DFT results

L12 GaFe₃, Ca_Ga center, 1 out of 8 by r²SCAN => density of states within about 0.4 eV of the Fermi level 0.484 states/eV per atom, spin polarisation near the Fermi level -45.55 %, net spin moment of the cell 58.39 μB, largest spin moment on one atom 2.587 μB
Cu₂CaGe [P6₃/mmc, #194], neutral Bᵢ center, 32 atoms/cell by r²SCAN => density of states within about 0.4 eV of the Fermi level 0.319 states/eV per atom
SrCa3Pd4 [P4/mmm] by r²SCAN => density of states within about 0.4 eV of the Fermi level 0.343 states/eV per atom
Pt₆ScY₅ [C2/m, #12], neutral V_Pt center (next to 6 Pt, 1 Sc and 7 Y), 24 atoms/cell by HSE06 => density of states within about 0.4 eV of the Fermi level 0.476 states/eV per atom